parallel bilayer of H-WTe2 on GaS in AbbA BcB stacking, sites lettered from the bottom, anions in capitals, strained to a common lattice
functional: rev-vdW-DF2
remark: not checked against measurements
electrostatic potential of the top vacuum region relative to the bottom one: -17.4 mV
interlayer shear frequency ωS in the rigid-layer model: 12.9 cm-1
ω_LBM (rigid layers): 25.8 cm-1